La<sub>2</sub>W<sub>2</sub>O<sub>9</sub> (space group P-1) by HSE06 hybrid DFT => electronic permittivity 4.26, refractive index 2.06, birefringence 0.153, reflectance below the gap 0.121, electronic polarisability 21.8 Å³ per formula unit
K<sub>3</sub>TmV<sub>2</sub>O<sub>8</sub> (space group P-3m1) by HSE06 hybrid DFT => electronic permittivity 3.04, refractive index 1.74, birefringence 0.000, reflectance below the gap 0.073, electronic polarisability 21.6 Å³ per formula unit
Gd<sub>2</sub>CF<sub>2</sub> (space group P-3m1) by r²SCAN and HSE06 => electronic permittivity 5.92, ionic permittivity 25.4, refractive index 2.43, birefringence 0.590, reflectance below the gap 0.174, electronic polarisability 11.5 Å³ per formula unit
Ba<sub>2</sub>ScAlO<sub>5</sub> (space group Cm) by r2SCAN meta-GGA (remark: has imaginary modes) => electronic permittivity 3.72, refractive index 1.93, birefringence 0.017, reflectance below the gap 0.101, electronic polarisability 15.9 Å³ per formula unit, highest polar longitudinal frequency 834 cm-1